formula; symmetry; system; method; result; experimental value
NbIn2; P4/mmm; -; TM; "D(E) averaged from about 0.2 eV below to about 0.2 eV above E_F 0.348 states/eV per atom; mean Fermi velocity ⟨v_F⟩ 5.979 10⁵ m/s"; -
Al3Ni2; Cmmm; -; TM; D(E) averaged from about 0.2 eV below to about 0.2 eV above E_F 0.396 states/eV per atom; -
TiRh2Al; P4/mmm; -; LDA (VWN)+SOC; "D(E) averaged from about 0.2 eV below to about 0.2 eV above E_F 0.757 states/eV per atom; mean Fermi velocity ⟨v_F⟩ 3.002 10⁵ m/s"; -
3R-NbS2; R3m; -; GAM; "D(E) averaged from about 0.2 eV below to about 0.2 eV above E_F 0.969 states/eV per atom; mean Fermi velocity ⟨v_F⟩ 2.082 10⁵ m/s"; -
D019 Fe3Ga; P63/mmc; +1.6% biaxial strain in the (10-10) plane; optB86b-vdW; "D(E) averaged from about 0.2 eV below to about 0.2 eV above E_F 0.750 states/eV per atom; spin polarization P close to the Fermi level -3.64 %; maximum atom-resolved spin moment 2.200 μ_B"; unstrained Fe3Ga (Fm-3m): ordered moment = 2.18 μB (for Fe, 298 K, site D)
PdCu6Zn; P4/mmm; -; TPSS; D(E) averaged from about 0.2 eV below to about 0.2 eV above E_F 0.300 states/eV per atom; -
ZnSi3; P-6m2; -; DFT-HSE06; "D(E) averaged from about 0.2 eV below to about 0.2 eV above E_F 0.340 states/eV per atom; mean Fermi velocity ⟨v_F⟩ 12.12 10⁵ m/s"; -
ScNbIn; I4mm; -; r²SCAN+SOC; "D(E) averaged from about 0.2 eV below to about 0.2 eV above E_F 0.726 states/eV per atom; mean Fermi velocity ⟨v_F⟩ 2.823 10⁵ m/s"; -
LaNi3Cu2; P6/mmm; +2.4% (0001) biaxial strain; DFT-PBEsol; "D(E) averaged from about 0.2 eV below to about 0.2 eV above E_F 0.592 states/eV per atom; total energy per atom referenced to zero strain 12.36 meV per atom; ⟨σ_∥⟩ (tension positive) 5.603 GPa"; -
HfPd6Zn; P4/mmm; -; DFT-PBEsol; D(E) averaged from about 0.2 eV below to about 0.2 eV above E_F 0.804 states/eV per atom; -
BaAgSn; P63/mmc; -; r²SCAN+SOC; "D(E) averaged from about 0.2 eV below to about 0.2 eV above E_F 1.006 states/eV per atom; isotropic shear modulus μ (Hill approximation) 14.08 GPa; Young's modulus (Voigt–Reuss–Hill average) 37.73 GPa; stiffness matrix element C11 68.38 GPa; stiffness matrix element C12 45.98 GPa; stiffness matrix element C13 25.27 GPa"; -
Ag4Al; Immm; at 15 GPa; DFT-PBEsol; D(E) averaged from about 0.2 eV below to about 0.2 eV above E_F 0.232 states/eV per atom; -